Calculated properties

Compound	Space group	Functional	LiNbO<sub>3</sub>–LiTaO<sub>3</sub> mixing energy (R3c endmembers as reference) [meV per atom]
ordered LiTa<sub>0.5</sub>Nb<sub>0.5</sub>O<sub>3</sub>	R3, no. 146	DFT-r2SCAN	2.129